{"compound": "4H-SiC", "system": "at 15 GPa", "method": "PBEsol", "frequency of the lowest Γ-point optical mode (negative values denote imaginary frequencies) [1/cm]": 187.3, "lattice thermal conductivity at 300 K, averaged over x, y and z [W m⁻¹ K⁻¹]": 614.9, "phonon thermal conductivity κ_ph in the plane normal to c at 300 K [W m⁻¹ K⁻¹]": 653.7, "lattice thermal conductivity parallel to c (300 K) [W m⁻¹ K⁻¹]": 537.4, "κ_l,avg (300 K, no isotope scattering) [W m⁻¹ K⁻¹]": 715.1, "experimental value": "SiC (4H, P63mc) at ambient pressure: thermal conductivity 4.9 W/(cm K) (300 K), thermal conductivity 471 W/(m K) (single crystal, in the basal plane, 300 K, semi-insulating), thermal conductivity 324 W/(m K) (single crystal, along c, 300 K, semi-insulating)"}
{"compound": "Mg2CdZnTe4", "space_group": "Cm", "system": "+1.5% uniaxial strain along [010], other dimensions held", "method": "r2SCAN", "frequency of the lowest Γ-point optical mode (negative values denote imaginary frequencies) [1/cm]": 37.11, "mean electronic dielectric constant ε_∞": 6.123, "long-wavelength index of refraction (isotropic average)": 2.474}
{"compound": "CuAu-type CuInS2", "system": "-1.5% biaxial strain in the (110) plane", "method": "LDA", "frequency of the lowest Γ-point optical mode (negative values denote imaginary frequencies) [1/cm]": 58.46}
{"compound": "In3Ga2Sb5", "space_group": "R3m", "method": "PBEsol", "frequency of the lowest Γ-point optical mode (negative values denote imaginary frequencies) [1/cm]": 26.03, "lattice thermal conductivity at 300 K, averaged over x, y and z [W m⁻¹ K⁻¹]": 9.134, "phonon thermal conductivity κ_ph in the plane normal to c at 300 K [W m⁻¹ K⁻¹]": 9.665, "κ_l,avg (300 K, no isotope scattering) [W m⁻¹ K⁻¹]": 9.205}
{"compound": "Ba3ZnN2O", "space_group": "P4/mmm", "method": "PBEsol", "frequency of the lowest Γ-point optical mode (negative values denote imaginary frequencies) [1/cm]": 45.90}
{"compound": "thortveitite (Sc2Si2O7)", "system": "+1.5% biaxial strain in the (100) plane", "method": "r²SCAN+D3(BJ)-ATM", "frequency of the lowest Γ-point optical mode (negative values denote imaginary frequencies) [1/cm]": 140.2, "mean electronic dielectric constant ε_∞": 3.330, "long-wavelength index of refraction (isotropic average)": 1.825, "experimental value": "unstrained Sc2Si2O7 (thortveitite, C2/m): refractive index 1.756 (single crystal, at 589 nm, least principal value)"}
{"compound": "ordered Rb2S0.5Se0.5", "space_group": "P4/mmm", "system": "+0.5% biaxial strain in the (001) plane", "method": "GAM", "frequency of the lowest Γ-point optical mode (negative values denote imaginary frequencies) [1/cm]": 48.35, "mean electronic dielectric constant ε_∞": 3.276, "long-wavelength index of refraction (isotropic average)": 1.810, "double refraction (n_e − n_o)": 0.000}
{"compound": "TiPtAuCu", "space_group": "I-4m2", "method": "PBEsol", "frequency of the lowest Γ-point optical mode (negative values denote imaginary frequencies) [1/cm]": 92.61}
{"compound": "BiInO3", "space_group": "Pna21", "system": "+1.5% biaxial strain in the (010) plane", "method": "PET-OMat-S (machine-learned potential)", "frequency of the lowest Γ-point optical mode (negative values denote imaginary frequencies) [1/cm]": 60.17}
{"compound": "BeSn4SSe4", "space_group": "R3m", "system": "on the lattice of BeZn4SSe4", "method": "r2SCAN", "frequency of the lowest Γ-point optical mode (negative values denote imaginary frequencies) [1/cm]": -76.21}
{"compound": "Ta5WN6", "space_group": "P-6", "method": "PBEsol", "frequency of the lowest Γ-point optical mode (negative values denote imaginary frequencies) [1/cm]": 144.3, "ab-plane electron-phonon resistivity at 300 K [μΩ·cm]": 41.39, "ρ_ph(300 K) along c [μΩ·cm]": 50.01, "electron-phonon coupling parameter": 0.463, "electronic mean free path ℓ at 300 K [nm]": 5.021}
{"compound": "ordered In0.4Al0.6As", "space_group": "I-4m2", "system": "at 1 GPa", "method": "PET-MAD-S 1.6 (machine-learned potential)", "frequency of the lowest Γ-point optical mode (negative values denote imaginary frequencies) [1/cm]": 49.05}
{"compound": "Hf2Zr2CN3", "space_group": "P3m1", "method": "SevenNet-l3i5 (machine-learned potential)", "frequency of the lowest Γ-point optical mode (negative values denote imaginary frequencies) [1/cm]": 85.42}
{"compound": "Na8SF6", "space_group": "R-3", "method": "PBEsol", "frequency of the lowest Γ-point optical mode (negative values denote imaginary frequencies) [1/cm]": 65.52, "mean electronic dielectric constant ε_∞": 2.226, "long-wavelength index of refraction (isotropic average)": 1.492, "double refraction (n_e − n_o)": 0.003}
{"compound": "ZrSi2C3", "space_group": "I-4m2", "method": "PBEsol", "frequency of the lowest Γ-point optical mode (negative values denote imaginary frequencies) [1/cm]": 163.8}
{"compound": "scheelite-type BaMoO4", "space_group": "I41/a", "system": "+2.4% uniaxial strain along [100], other dimensions held", "method": "PBEsol", "frequency of the lowest Γ-point optical mode (negative values denote imaginary frequencies) [1/cm]": 76.44, "mean electronic dielectric constant ε_∞": 3.606, "long-wavelength index of refraction (isotropic average)": 1.899}
{"compound": "Mg2Zn3O5", "space_group": "I-4m2", "system": "-1% biaxial strain in the (001) plane", "method": "PBEsol", "frequency of the lowest Γ-point optical mode (negative values denote imaginary frequencies) [1/cm]": 71.60, "lattice thermal conductivity at 300 K, averaged over x, y and z [W m⁻¹ K⁻¹]": 27.73, "phonon thermal conductivity κ_ph in the plane normal to c at 300 K [W m⁻¹ K⁻¹]": 32.46, "κ_l,avg (300 K, no isotope scattering) [W m⁻¹ K⁻¹]": 29.74}
{"compound": "SrPtBi2", "space_group": "Cmmm", "method": "r2SCAN", "frequency of the lowest Γ-point optical mode (negative values denote imaginary frequencies) [1/cm]": 57.56}
{"compound": "Ba3PCl3", "space_group": "Pm-3m", "method": "r2SCAN", "frequency of the lowest Γ-point optical mode (negative values denote imaginary frequencies) [1/cm]": 47.45, "lattice thermal conductivity at 300 K, averaged over x, y and z [W m⁻¹ K⁻¹]": 2.477, "κ_l,avg (300 K, no isotope scattering) [W m⁻¹ K⁻¹]": 2.485}
{"compound": "TiIrRhPt", "space_group": "Pmmm", "system": "-3% uniaxial strain along [100]", "method": "r2SCAN", "frequency of the lowest Γ-point optical mode (negative values denote imaginary frequencies) [1/cm]": 118.2}
{"compound": "LiSrCuF6", "space_group": "P312", "system": "+1.5% uniaxial strain along [1-100]", "method": "SevenNet-0 (machine-learned potential)", "frequency of the lowest Γ-point optical mode (negative values denote imaginary frequencies) [1/cm]": 81.58}
{"compound": "TaFeNiAl", "space_group": "F-43m", "system": "on the lattice of TaFeIrAl", "method": "PET-OMat-S (machine-learned potential)", "frequency of the lowest Γ-point optical mode (negative values denote imaginary frequencies) [1/cm]": 149.1}
{"compound": "Ga4AlPAs4", "space_group": "R3m", "system": "-0.75% biaxial strain in the (0001) plane", "method": "PET-OMat-S+D3(BJ) (machine-learned potential)", "frequency of the lowest Γ-point optical mode (negative values denote imaginary frequencies) [1/cm]": 41.93}
{"compound": "MgCN2", "space_group": "R-3m", "system": "+2% biaxial strain in the (0001) plane", "method": "PBEsol", "frequency of the lowest Γ-point optical mode (negative values denote imaginary frequencies) [1/cm]": 247.5, "mean electronic dielectric constant ε_∞": 3.362, "long-wavelength index of refraction (isotropic average)": 1.833, "double refraction (n_e − n_o)": 0.546}
{"compound": "Ti2Ru3RhAl2", "space_group": "I-4m2", "method": "PET-MAD-S 1.6 (machine-learned potential)", "frequency of the lowest Γ-point optical mode (negative values denote imaginary frequencies) [1/cm]": 142.1}
{"compound": "CaGeTe2", "space_group": "R-3m", "method": "PBEsol", "frequency of the lowest Γ-point optical mode (negative values denote imaginary frequencies) [1/cm]": 76.58, "mean electronic dielectric constant ε_∞": 13.71, "long-wavelength index of refraction (isotropic average)": 3.702}
{"compound": "Zn3Ag3Al2", "space_group": "P-62m", "method": "PET-OMAD-S (machine-learned potential)", "frequency of the lowest Γ-point optical mode (negative values denote imaginary frequencies) [1/cm]": 31.04}
{"compound": "HfTaO4", "space_group": "I41md", "system": "on the lattice of HfVO4", "method": "r2SCAN", "frequency of the lowest Γ-point optical mode (negative values denote imaginary frequencies) [1/cm]": -127.6}
{"compound": "Ba3SeTe2", "space_group": "Immm", "method": "r2SCAN", "frequency of the lowest Γ-point optical mode (negative values denote imaginary frequencies) [1/cm]": 58.56}
{"compound": "ordered In0.75Al0.25N", "space_group": "Pm", "method": "PBEsol", "frequency of the lowest Γ-point optical mode (negative values denote imaginary frequencies) [1/cm]": 86.16}
{"compound": "BSi2As", "space_group": "I-42d", "system": "+1% biaxial strain in the (100) plane", "method": "LDA", "frequency of the lowest Γ-point optical mode (negative values denote imaginary frequencies) [1/cm]": 149.7}
{"compound": "CoPdNi4", "space_group": "Cmmm", "system": "+2.25% biaxial strain in the (001) plane, other dimensions held", "method": "EAM (force field)", "frequency of the lowest Γ-point optical mode (negative values denote imaginary frequencies) [1/cm]": 124.4}